Simulation summary

Si (Fd-3m, cubic), Ti_i at the Frank partial (vacancy type), Burgers vector 1/3⟨111⟩, line along ⟨110⟩, fault plane (111), core structure: 5/7 ring, with every atom fourfold, one defect per 15.4 Å of line by r2SCAN (remark: an electronic state is unsure) -> distance from Ti to its nearest atom (in the bulk, charge +1) 2.47 Å, Löwdin charge of Ti (in the bulk, charge +1) 0.51 e, Hirshfeld moment of Ti (in the bulk, charge +1) 1.41 μB
Ta (Im-3m, cubic), Ti_Ta at a ⟨100⟩-type edge dislocation, b = ⟨100⟩, ξ ∥ ⟨011⟩, (011) glide plane, defect repeated periodically every 9.3 Å along the line by PBEsol -> distance from Ti to its nearest atom (in the bulk) 2.84 Å, Löwdin charge of Ti (in the bulk) 0.39 e